Computed values

Within DFT-LDA, Sn$_{2}$PbHgS$_{3}$Se in Pm, No. 6 is found to have an atomic volume of 23.3 Å³/atom. Within N12, ZnMgLi$_{2}$H$_{6}$ in R3, No. 146 (P = 6 GPa) is found to have an atomic volume of 7.7 Å³/atom. Within PET-MAD-S 1.6 (machine-learned potential), AlIn$_{2}$P$_{2}$As in P3m1, No. 156 ((0001)-plane biaxial strain: -3%) is found to have an atomic volume of 23.7 Å³/atom. Within r²SCAN-L, GaAlSc in Cmcm, No. 63 is found to have an atomic volume of 18.0 Å³/atom.